Computed values

VNbTa2O10 (space group Pm) by r²SCAN → unit cell dimension a 3.922 Å, b 3.780 Å, lattice constant c 12.70 Å, density 5.870 g/cm³, mean nearest-neighbour distance 1.834 Å, lattice parameter β (conventional cell) 90.00 degrees
Mn2IrFe (space group Fm-3m), +1% uniaxial strain parallel to [001] by SevenNet-l3i5 (machine-learned potential) → elastic strain energy 0.674 meV per atom, tension-positive uniaxial stress 1.690 GPa